Simulation summary

According to PBEsol, randomly distributed N interstitials in cubic IrAl [Pm-3m, cubic] (2.8 per 100 host sites, initial site from a DFT search) (remark: the interstitials may not be on their most stable site; many interstitials left their starting site) has a typical distance from N to the nearest N of 4.09 Å, a typical distance from N to the nearest Al of 1.87 Å, a typical distance from N to the nearest Ir of 1.98 Å, a typical distance from Al to the nearest Al of 2.94 Å, a typical distance from Al to the nearest Ir of 2.54 Å and a typical distance from Ir to the nearest Ir of 2.95 Å.
According to PBEsol, randomly distributed N interstitials in cubic CoSi (cobalt monosilicide) [P213, cubic] (defect-to-lattice-site ratio 6.2:100) has a typical distance from N to the nearest N of 3.19 Å, a typical distance from N to the nearest Co of 1.83 Å, a typical distance from N to the nearest Si of 1.72 Å, a typical distance from Co to the nearest Co of 2.65 Å, a typical distance from Co to the nearest Si of 2.28 Å and a typical distance from Si to the nearest Si of 2.64 Å.